DFT results

According to GFN1-xTB (tight binding), a 2D sheet of TiNbMoS₆ (remark: doubtful: the cell and its end members may not have kept one structure) has an alloy formation energy referenced to the corresponding Ti₂MoS₆ and Nb₂MoS₆ sheets of -2.329 meV per atom.